Simulation summary

r2SCAN+rVV10 run on trigonal Ta₃Sc₂CoBa₆O₁₈ (P3̄m1) finished: formation energy = -3.33 eV/atom
r2SCAN+rVV10 run on orthorhombic In₃Cs₆As₅ (Cmce) finished: formation energy = -0.59 eV/atom
r2SCAN+rVV10 run on orthorhombic HgSr₂As₂ (Cmc2₁) finished: formation energy = -1.07 eV/atom
HSEsol run on MgBe2O3 (Imm2) finished: theoretical least direct gap = 6.87 eV, density = 3.08 g/cm³, energy above competing phases = 138 meV/atom
Boltzmann equation in PET-MAD, on a structure that the potential relaxed and DFT didn't run on tetragonal TiBe₂SiN₄ (I4̄2m), temperature: 300, grain: 20 finished: mean lattice thermal conductivity at 300 K by the Boltzmann equation in a learned potential = 50.62 W/(m K), lattice thermal conductivity in its best direction at 300 K by the Boltzmann equation in a learned potential = 56.49 W/(m K), lattice thermal conductivity in its worst direction at 300 K by the Boltzmann equation in a learned potential = 38.88 W/(m K), ratio of the best direction's lattice thermal conductivity to the worst's at 300 K by the Boltzmann equation in a learned potential = 1.45, mean lattice thermal conductivity with one isotope of each element at 300 K by the Boltzmann equation in a learned potential = 52.47 W/(m K), mean width of the phonons, as a share of their frequency, at 300 K by the Boltzmann equation in a learned potential = 0.40 %
r2SCAN run on hexagonal ZnNiTb₂Ge₂H₄ (P6̄m2) finished: density = 8.08 g/cm³, states at Fermi level = 0.018 per eV per atom
r2SCAN+U run on triclinic Cu₂AsO₄ (P1̄) finished: volume = 12.6 Å³/atom
r2SCAN run on orthorhombic Ni₂Co (Immm) finished: shear modulus = 102 GPa, Young's modulus = 266 GPa